Computed values

* orthorhombic (Pca2_1) Hf0.5Zr0.5O2(001) ferroelectric capacitor with W(110) electrodes at zero bias, 8 cation planes, ordered alloy, bcc W strained to fit the film, single-domain abrupt model, P vs cubic fluorite, top-interface electrode layer of Nb instead of W, P↓ away from the top: RPBE on r²SCAN+rVV10 geometries (remark: the same calculation in HSE06 missed its lab check) Schottky barrier for electrons ΦBn (P away from the contact) 1.01 eV, n-type Schottky barrier with polarisation pointing towards the interface 1.81 eV, depth of the valence-band maximum below the electrode Fermi level (P away from the interface) 3.17 eV, EF − EV at the interface that the polarisation points towards 2.36 eV